Computed values

Zr₂AuAg in P4/mmm, (110) slab, 8.6 Å thick / r2SCAN meta-GGA / DOS near E_F (about ±0.2 eV): 1.147 states/eV per atom
Ni₃Sn in Pmmn, (001) slab, 13.5 Å thick / GGA-PBEsol / DOS near E_F (about ±0.2 eV): 0.899 states/eV per atom
TiNbSi₄ in C2/m, (100) slab, 6.8 Å thick / DFT-LDA / DOS near E_F (about ±0.2 eV): 0.544 states/eV per atom
Ta₂AlC in R3m, (11-20) slab, 7.7 Å thick / GGA-PBEsol / DOS near E_F (about ±0.2 eV): 0.600 states/eV per atom
Ti₃WIr₂, film, in (110) orientation,, parent-cubic {110} orientation, thickness of about 9 Å, with replacement of the outermost iridium by cobalt / HSE06 hybrid DFT / DOS near E_F (about ±0.2 eV): 0.642 states/eV per atom
SrRu₂SiP in I4mm, (100) slab, 6.2 Å thick / HSE06 hybrid DFT / DOS near E_F (about ±0.2 eV): 0.356 states/eV per atom
Ti₂PSe₂ in R-3m, two-dimensional (2D) nanosheet, 3L / r²SCAN+D3(BJ) / DOS near E_F (about ±0.2 eV): 0.391 states/eV per atom
Sc₅Co₄Ga in P4/mmm, (110) slab, 4.4 Å thick / GGA-PBEsol / DOS near E_F (about ±0.2 eV): 0.981 states/eV per atom / maximum spin magnetic moment on a single atom: 0.000 μB
CaCo₄As₂, film, in (100) orientation,, approximately 14 Å thick, indexed in the ordered unit cell, with Bi on the outermost As sites / GGA-PBEsol (remark: doubtful) / DOS near E_F (about ±0.2 eV): 1.139 states/eV per atom
SrAg2Al2 in I4/mmm, (100) surface, 8.7 Å film / SCAN+rVV10 (remark: doubtful) / DOS near E_F (about ±0.2 eV): 0.612 states/eV per atom
Sr2Ag2In, (101) film, about 9 Å thick (on the ordered crystal's own axes), with Na for the outermost Sr / r2SCAN meta-GGA (remark: doubtful) / DOS near E_F (about ±0.2 eV): 0.612 states/eV per atom
Sc₄PtCu₂Al in R-3m / r²SCAN+SOC / DOS near E_F (about ±0.2 eV): 0.657 states/eV per atom